Task: estimate the TASK result for orthorhombic AlGaIn₂P₄ (#25) (lattice fixed to that of In₂GaAlAs₄).
Answer: calculated band-gap energy 1.72 eV
In experiments on unstrained Al0.25Ga0.25In0.5P (alloy, F-43m), the band gap is 2.25 eV (disordered alloy, at direct-indirect crossover composition).

Task: estimate the r2SCAN+D3(BJ) result for trigonal Sn₂ZrS₃Se₃ (#156) (uniaxially strained by +1.5% along [11-20], zero transverse strain).
Answer: energy difference ΔE with respect to the unstrained lattice 2.071 meV/atom and uniaxial stress σ (positive in tension) 1.778 GPa

Q: What does PBE0 give for CdMnTe2 (Pmm2) (remark: not the ground state)?
A: The V/N is 34.0 Å3/atom.

Task: estimate the HISS result for cubic HfZn₆O₈ (#225).
Answer: effective mass of electrons 0.29 mₑ